[r2SCAN] wurtzite-type GaN containing Si at 6.25% of cation sites and charge-balancing cation vacancies at 2.08% of cation sites, fully relaxed, single Ga₄₄Si₃N₄₈ SQS (remark: not checked against measurements): longitudinal acoustic velocity along c (open circuit) = 8.20 km s⁻¹
[r2SCAN] wurtzite AlN with Be on 25% of the cation sites and Sn on 25% of the cation sites, stress-free, one quasi-random Al24Be12Sn12N48 cell: longitudinal acoustic velocity along c (open circuit) = 8.63 km s⁻¹
[LDA] (Zn, Zr)-codoped w-GaN with Zn on 16.7% and Zr on 16.7% of cation sites, fully relaxed, single Ga₃₂Zn₈Zr₈N₄₈ SQS (remark: not checked against measurements): longitudinal acoustic velocity along c (open circuit) = 6.95 km s⁻¹
[LDA] gadolinium-doped wurtzite GaN (16.7% of cation sites), (0001) thin film under -2% biaxial strain, one quasirandom Ga₄₀Gd₈N₄₈ supercell (remark: not checked against measurements): longitudinal acoustic velocity along c (open circuit) = 6.89 km s⁻¹